First-principles data

formula	system	functional	remark	quadrupole coupling C_Q of ⁶⁷Zn [MHz]	field-gradient asymmetry η
amorphous 3:2:1 indium-gallium-zinc oxide	Zn atom (bonded to 4 O; 2.63 Å from the defect) at an O vacancy (charge 0; the missing O was bonded to 1 In, 1 Ga and 1 Zn; nearest metals In at 1.8 Å, Ga at 2.5 Å, Zn at 2.6 Å, Zn at 2.7 Å and In at 3.3 Å)	r²SCAN	such values missed their lab check; a learned potential made the glass; it may ionize in a larger cell	-20.3	0.34
amorphous 4:1:1 indium-gallium-zinc oxide	Zn atom (bonded to 5 O at 1.92 to 2.28 Å), defect-free, melt-quenched sample 6	r²SCAN	such values missed their lab check; a learned potential made the glass	-24.6	0.51